Computed values

(11-20)-oriented AlN3ScY surface in P3m1, trigonal, film 6.3 angstroms in thickness | DFT-PBE (remark: doubtful: it includes the strain energy of another functional's geometry) | surface energy 1.79 J m⁻²